HfO2/SiO2 on Si(110), O atom (bonded to 3 Hf at 2.01 to 2.04 Å; 2.2 Å from the defect's centre; 1.3 Å into the amorphous HfO2 from the SiO2/HfO2 interface nearest the channel's upper face) at an O vacancy (charge 0; 0.6 Å into the amorphous SiO2 from the SiO2/HfO2 interface nearest the channel's upper face) in a stack; HSE (remark: one small model of the interface); intrinsic-atomic-orbital (IAO) charge of O (ground state): -0.71 e
fluorinated MgO(111), with 13.1 bridging F per nm², after adsorbing 6.6 HF per nm², 0.92 nm² cell; rev-vdW-DF2//r²SCAN+rVV10 (remark: a rebuilt layer, which a real surface needn't reach); shift of the vacuum level from the unmodified surface (against the potential deep in the slab): -0.35 eV
2H-MoS2 (space group P63/mmc), N on S's site next to a vacancy of S, 2H polytype, at the measured lattice, charge -1, C3v symmetry; GGA-PBEsol; mean distance from N to 3 Mo neighbours (for the defect's N): 1.940 Å
monoclinic HfO2 (space group P21/c), Nb on Hf's site next to interstitial F, charge +1, spin 1/2, about C1 symmetry, nucleus: F with 2 O at 2.09 to 2.34 Å and 3 Hf at 2.23 to 2.42 Å, part of the defect, 2.09 Å from the atom with the most spin; PBEsol on HSE06 geometries (remark: in a test radical the isotropic part was over 25% off the all-electron value); isotropic ¹⁹F hyperfine coupling a: 232 MHz; axial ¹⁹F hyperfine coupling b (A∥ = a + 2b): 197 MHz
4H-silicon carbide (space group P6₃mc), B_{C}–Mg_{Si}, on the quasi-cubic site of C and the quasi-cubic site of Si, net spin 1 μB at charge -2 and 0 μB at charge -3; r²SCAN + one-dimensional multiphonon theory with HSE06 coupling (remark: the pair isn't bound at some charges; one charge would lose its carrier to a band; such values missed their lab check badly, and real capture can be far faster); direct multiphonon capture cross-section at 300 K (electron capture at charge -2): 9.5e-22 cm²
non-polar orthorhombic (Pbcn) HfO2 with uncompensated vacancies on 3.12% of the O sites, clamped to the polar phase's (001) plane at -2% biaxial strain, in its own lowest orientation, Hf32O62 cell; HSE06 on r²SCAN+rVV10 geometries (remark: not checked against measurements); energy relative to the polar Pca21 film: -17.5 meV per formula unit
beta-Ga2O3 (space group C2/m), Ti on Ga's site next to a vacancy of O, on the Ga site with 6 O neighbours at a mean 2.00 Å and the O site with 4 Ga neighbours at a mean 2.01 Å, net spin 0 μB at charge +3 and 1 μB at charge +2; HISS (remark: one charge is never the lowest (negative U); the pair isn't bound at some charges; such values missed their lab check); vertical emission energy if radiative (electron capture at charge +3): 1.07 eV; vertical photoionization energy (electron release from charge +2): 3.47 eV
amorphous Al₂O₃ film on amorphous InGaZn₄O₇, In atom (bonded to 6 O at 2.15 to 2.41 Å; bonded to the added O; 0.6 Å into the amorphous InGaZn4O7 from the interface) at interstitial O (charge 0; 2.5 Å into the amorphous InGaZn4O7 from the interface) in a stack; PBEsol ΔSCF on HSE06 geometries (remark: atoms' shifts narrowly missed their lab check; one small model of the interface; includes a wider rearrangement of the stack; atoms move off their sites); core-level In 3d binding-energy shift (relative to the mean line inside the amorphous InGaZn4O7 without the defect): 0.28 eV; initial-state part of the In 3d shift (relative to the mean line inside the amorphous InGaZn4O7 without the defect): 0.17 eV; final-state (screening) part of the In 3d shift (relative to the mean line inside the amorphous InGaZn4O7 without the defect): 0.11 eV
gaseous n-C3F7OCH3, name: heptafluoropropyl methyl ether; binary-encounter-Bethe (BEB) theory on G0W0 levels//ωB97X-D3(BJ) (remark: not checked against measurements); electron-impact ionization rate coefficient (Maxwellian electrons, kT = 2 eV): 4.8e-17 m³/s; electron-impact ionization rate coefficient (Maxwellian electrons, kT = 3 eV): 7.4e-16 m³/s; electron-impact ionization rate coefficient (Maxwellian electrons, kT = 5 eV): 8.3e-15 m³/s; electron-impact ionization rate coefficient (Maxwellian electrons, kT = 10 eV): 6.7e-14 m³/s
saddle point for the gas-phase ReF₆ + CH₃OH → Re(CH₃O)F₅ + HF protonolysis reaction, reaction path with spin multiplicity 2; ωB97X-D3(BJ); magnitude of the imaginary frequency: 404 cm-1; total Hirshfeld charge on the first reactant's atoms: -0.15 e; net spin population on the first reactant's atoms: 0.98
H-covered Si(001)-2×1, strained by +1.5% in its plane, neutral Te atom on Si's site, 2.44 nm² cell; r²SCAN+rVV10 (remark: this method missed its lab check; includes a rearrangement of the surface); segregation energy from the ninth atomic layer to the third atomic layer (under a dimer row) (negative if favourable): -0.10 eV
polar orthorhombic (Pca21) HfO₂ with Y on 6.25% of the cation sites and compensating vacancies on 1.56% of the O sites, with the dopants filling adjacent cation planes in turn, normal to the polar phase's b axis, unstrained Hf₃₀Y₂O₆₃ supercell; r²SCAN+rVV10 (remark: not checked against measurements); mean optical permittivity: 4.67
amorphous InGaZnO₄ with 6.9 OH/nm², band of the bend of OH bonded to Ga and In (the highest in wavenumber of 3 such; one mode per cell) at the reacting site before the step O-H* + O-SiH2(NEt2)* → (O)2SiH2* + HNEt2 (earlier: SiH2(NEt2)2 binds at O-H and loses NEt2 as HNEt2), 1.2 nm² per periodic cell; GGA-PBEsol (remark: such values missed their lab check in r2SCAN+rVV10; one small patch, and a learned potential made the glass); harmonic wavenumber: 1156 cm-1
C on Si's site near the interface of nitrided SiO2 on the polar faces of 4H-SiC, 1.1 Å into the 4H-SiC from interface 2, the C face, (000-1), of 4H-SiC against nitrided SiO2, at a site bonded to 2 C + 2 N; HSE (remark: one site in one model; includes a wider rearrangement of the stack; its rebonding leaves an atom further out short of a bond; this method missed its lab check); effective correlation energy U (charge 0): 0.61 eV
amorphous InGaZnO_x (In/Ga/Zn molar ratio 2/1/3), In atom (bonded to 6 O; 3.73 Å from the defect) at interstitial H (charge -1; as H on metal; nearest metals Zn at 1.9 Å, In at 1.9 Å, Zn at 2.1 Å, Zn at 2.2 Å and In at 3.4 Å); r²SCAN (remark: not checked against measurements; a learned potential made the glass; usually not the lowest form at this charge; includes a lasting rearrangement of the glass; without the cell's charged background, about 0.2 eV higher per unit of positive charge; with the core hole its sign may differ); initial-state In 1s binding-energy shift (relative to its element's mean in the defect-free film): -0.01 eV; initial-state In 1s binding-energy shift (relative to the same atom without the defect): -0.14 eV
dimerized Si(100) slab (2×1 reconstruction, one terminal H per dimer atom), band of the bend of SiH bonded to three Si (2 modes per cell) at the reacting site before the step Si-H* + Hf(NEtMe)4 → Si-NEtMe* + HfH(NEtMe)3, 1.2 nm² per periodic cell; r²SCAN+rVV10 (remark: not checked against measurements); infrared intensity (per cell, field normal to the surface): 0.2 km/mol